First-principles data

DD-r2SCANH gives K2PbO2 (space group P-1) a theoretical max. energy gap near E$_F$ of 3.857 eV and a theoretical energy separation between the highest filled and lowest empty states of 3.857 eV.
GGA-PBEsol predicts that PdAuAg6 (space group P-6m2) has a mean density of states in a window of roughly ±0.4 eV centred on E$_F$ of 0.268 states/eV per atom.